Formula  Space group  Case  Theory  Computed band-gap energy [eV]
Nb2Mo2C3  R-3m  2 + 2 superlattice  HSE12  0.00
AuCuCoSn  Pmmm  -  HISS  0.00
Nb2S3  #11  -  PBEsol  0.00
Ni6MnBi  Fm-3m  1 + 1 superlattice  optPBE-vdW  0.00